Calculated properties

Within r2SCAN, HgRh2S4 in Fd-3m is found to have a magnetization M of 0.00 Bohr magnetons per atom. Zr3Cd in Pm-3m was studied in r2SCAN, where its magnetization M equals 0.00 Bohr magnetons per atom. Within r2SCAN+rVV10, Sr2GaNbO6 in C2/m is found to have a magnetization M of 0.00 Bohr magnetons per atom. Si3H in P-3m1 was studied in r2SCAN+D3, where its magnetization M equals 0.00 Bohr magnetons per atom. Within r2SCAN, KGaAsH in P3m1 is found to have a magnetization M of 0.00 Bohr magnetons per atom. Within PBEsol, La3PbO in Pm-3m is found to have a magnetization M of 0.00 Bohr magnetons per atom. PtBeSi in Pnma was studied in r2SCAN, where its magnetization M equals 0.00 Bohr magnetons per atom. Within r2SCAN+rVV10, LiAuSe2 in C2/c is found to have a magnetization M of 0.00 Bohr magnetons per atom. LaCoBe2 in R-3m was studied in PBEsol, where its magnetization M equals 0.00 Bohr magnetons per atom. Within r2SCAN+D4, TiGeTe4 in Cmc21 is found to have a magnetization M of 0.00 Bohr magnetons per atom. Within PBEsol, BaRh2Si2 in I4/mmm is found to have a magnetization M of 0.00 Bohr magnetons per atom. Within r2SCAN, ScSBr in P42/mmc is found to have a magnetization M of 0.00 Bohr magnetons per atom. Within r2SCAN, Zr3Ta2Ir3N in P63/mcm is found to have a magnetization M of 0.00 Bohr magnetons per atom. Within PBEsol, ScAgAu in I4mm is found to have a magnetization M of 0.00 Bohr magnetons per atom. Zr6MnTe2 in P-62m was studied in r2SCAN+rVV10, where its magnetization M equals 0.25 Bohr magnetons per atom. Na4SnGe2S6 in C2 was studied in r2SCAN, where its magnetization M equals 0.00 Bohr magnetons per atom.